## gaseous Ir(PMe3), name: (trimethylphosphine)iridium
CCSD(T)//ωB97X-D3(BJ) results
remark: not checked against measurements; a ground state's spin is unsure; more diffuse functions might bind the anion more; the ion is at best metastable
adiabatic electron affinity (AEA): 0.41 eV
vertical electron detachment energy of the anion: 0.47 eV

## gaseous GaMe(PH3), name: methyl(phosphine)gallium
B2GP-PLYP-D3(BJ)//ωB97X-D3(BJ) results
remark: not checked against measurements; a structure keeps a stray imaginary mode; more diffuse functions might bind the anion more; the ion is at best metastable
adiabatic electron affinity (AEA): -0.09 eV
vertical electron detachment energy of the anion: 0.09 eV

## gaseous HfCp(NMe2)2, name: (cyclopentadienyl)bis(dimethylamido)hafnium
ωB97M-V//ωB97X-D3(BJ) results
remark: not checked against measurements; more diffuse functions might bind the anion more; the ion is at best metastable
adiabatic electron affinity (AEA): -0.02 eV
vertical electron detachment energy of the anion: 0.03 eV

## gaseous RuClBr3, name: tribromochlororuthenium
CCSD(T)//ωB97X-D3(BJ) results
remark: not checked against measurements; a ground state's spin is unsure
adiabatic electron affinity (AEA): 4.02 eV
vertical electron detachment energy of the anion: 4.51 eV

## gaseous CHF=CH, name: 2-fluorovinyl radical
CCSD(T)//ωB97X-D3(BJ) results
adiabatic electron affinity (AEA): 1.56 eV

## gaseous CF3OCHF
ωB97M-V//ωB97X-D3(BJ) results
remark: not checked against measurements
electron affinity (adiabatic, anion rearranged): 3.30 eV

## gaseous HfCl(OMe)3, name: chlorotrimethoxohafnium
PBE0-D3(BJ)//ωB97X-D3(BJ) results
remark: not checked against measurements; the ion is at best metastable; a dipole-bound anion wouldn't show in this basis
adiabatic electron affinity (AEA): -0.26 eV

## gaseous MoCp2H2, name: bis(cyclopentadienyl)dihydridomolybdenum
B2GP-PLYP-D3(BJ)//ωB97X-D3(BJ) results
remark: not checked against measurements; the ion is at best metastable
adiabatic electron affinity (AEA): -0.70 eV
vertical electron detachment energy of the anion: 0.54 eV

## gaseous SiMe(tBu), name: (tert-butyl)(methyl)silicon
ωB97M-V//ωB97X-D3(BJ) results
remark: not checked against measurements
adiabatic electron affinity (AEA): 0.52 eV

## gaseous BMe2Cl, name: chlorodimethylborane
B2GP-PLYP-D3(BJ)//ωB97X-D3(BJ) results
remark: not checked against measurements; the ion is at best metastable
adiabatic electron affinity (AEA): -0.45 eV
vertical electron detachment energy of the anion: 0.37 eV

## gaseous Ga(NHMe)3, name: tris(methylamido)gallium
B2GP-PLYP-D3(BJ)//ωB97X-D3(BJ) results
remark: not checked against measurements; the ion is at best metastable
adiabatic electron affinity (AEA): -0.26 eV
vertical electron detachment energy of the anion: 0.57 eV

## gaseous SiHF3, name: trifluorosilane
B2GP-PLYP-D3(BJ)//ωB97X-D3(BJ) results
remark: the ion is at best metastable
adiabatic electron affinity (AEA): -0.80 eV

## gaseous WBr2, name: tungsten dibromide
CCSD(T)//ωB97X-D3(BJ) results
remark: not checked against measurements; a ground state's spin is unsure
adiabatic electron affinity (AEA): 2.09 eV
vertical electron detachment energy of the anion: 2.24 eV

## gaseous NS, name: nitrogen monosulfide
B2GP-PLYP-D3(BJ)//ωB97X-D3(BJ) results
adiabatic electron affinity (AEA): 1.23 eV

## gaseous SnH3Me, name: trihydrido(methyl)tin
CCSD(T)//ωB97X-D3(BJ) results
remark: not checked against measurements; the ion is at best metastable
adiabatic electron affinity (AEA): -0.64 eV
vertical electron detachment energy of the anion: 0.77 eV

## gaseous acnac, name: the neutral radical of the 4-methylamino-3-penten-2-onato ligand
CCSD(T)//ωB97X-D3(BJ) results
adiabatic electron affinity (AEA): 2.34 eV

## gaseous WHF3, name: trifluorohydridotungsten
B2GP-PLYP-D3(BJ)//ωB97X-D3(BJ) results
remark: not checked against measurements; a ground state's spin is unsure
adiabatic electron affinity (AEA): 1.44 eV
vertical electron detachment energy of the anion: 2.51 eV

## gaseous BiF2, name: bismuth difluoride
CCSD(T)//ωB97X-D3(BJ) results
remark: not checked against measurements; a ground state's spin is unsure
adiabatic electron affinity (AEA): 1.75 eV
vertical electron detachment energy of the anion: 2.86 eV

## gaseous C2F3Cl, name: chlorotrifluoroethylene
PBE0-D3(BJ)//ωB97X-D3(BJ) results
remark: this method's mean absolute error is over its lab check's limit
adiabatic electron affinity (AEA): 0.23 eV

## gaseous CH3N(CH2)NH2
ωB97M-V//ωB97X-D3(BJ) results
remark: not checked against measurements
AEA (anion consists of loosely bound fragments): 1.12 eV

## gaseous CH2FCN, name: fluoroacetonitrile
PBE0-D3(BJ)//ωB97X-D3(BJ) results
remark: not checked against measurements
adiabatic electron affinity (AEA) with a strongly stretched anion geometry: 0.15 eV
vertical electron detachment energy of the strongly stretched anion: 2.98 eV

## gaseous AsH(NCO), name: hydrido(isocyanato)arsenic
ωB97M-V//ωB97X-D3(BJ) results
remark: not checked against measurements
adiabatic electron affinity (AEA): 1.65 eV

## gaseous ZnEtPh, name: ethyl(phenyl)zinc
r2SCAN-D4//ωB97X-D3(BJ) results
remark: not checked against measurements; the ion is at best metastable
adiabatic electron affinity (AEA): -0.14 eV
vertical electron detachment energy of the anion: 0.67 eV

## gaseous AlMe2(CH2SiMe3), name: dimethyl(trimethylsilylmethyl)aluminium
r2SCAN-D4//ωB97X-D3(BJ) results
remark: not checked against measurements; the ion is at best metastable
adiabatic electron affinity (AEA): 0.18 eV
vertical electron detachment energy of the anion: 0.89 eV

## gaseous HfF2(OH)2, name: difluorodihydroxohafnium
PBE0-D3(BJ)//ωB97X-D3(BJ) results
remark: not checked against measurements; the ion is at best metastable; a dipole-bound anion wouldn't show in this basis
adiabatic electron affinity (AEA): -0.22 eV

## gaseous ScCl2, name: scandium dichloride
CCSD(T)//ωB97X-D3(BJ) results
remark: not checked against measurements; spin-contaminated
adiabatic electron affinity (AEA): 1.76 eV

## gaseous C7H7O (SMILES COc1cc[c]cc1)
ωB97M-V//ωB97X-D3(BJ) results
remark: not checked against measurements
adiabatic electron affinity (AEA): 1.12 eV

## gaseous SiMe2(iPr), name: isopropyldimethylsilicon
PBE0-D3(BJ)//ωB97X-D3(BJ) results
remark: this method's mean absolute error is over its lab check's limit
adiabatic electron affinity (AEA): 0.84 eV

## gaseous GeEt3Cl, name: chlorotriethylgermane
B2GP-PLYP-D3(BJ)//ωB97X-D3(BJ) results
remark: not checked against measurements; the ion is at best metastable; a dipole-bound anion wouldn't show in this basis
adiabatic electron affinity (AEA): -0.40 eV

## gaseous HfH(NMe2)3, name: tris(dimethylamido)hydridohafnium
ωB97M-V//ωB97X-D3(BJ) results
remark: not checked against measurements; more diffuse functions might bind the anion more; the ion is at best metastable
adiabatic electron affinity (AEA): -0.69 eV
vertical electron detachment energy of the anion: 0.12 eV

## gaseous AuCl(PH3), name: chloro(phosphine)gold
ωB97M-V//ωB97X-D3(BJ) results
remark: not checked against measurements; the ion may have a lower form
adiabatic electron affinity (AEA): 0.23 eV
vertical electron detachment energy of the anion: 1.31 eV

## gaseous Cu(nacnac)(CO), name: carbonyl(N,N'-dimethyl-2,4-pentanediiminato)copper
r2SCAN-D4//ωB97X-D3(BJ) results
remark: not checked against measurements; more diffuse functions might bind the anion more; the ion is at best metastable
adiabatic electron affinity (AEA): -0.12 eV
vertical electron detachment energy of the anion: 0.11 eV